Calculated properties

compound & space group & theory & ΔH_mix relative to Ge3Si3N8 (Pm) and Ge3Sn3N8 (Pm) [meV atom⁻¹] \\
\hline
Ge3SnSi2N8 & Pm & PBEsol+D3 & 42.06 \\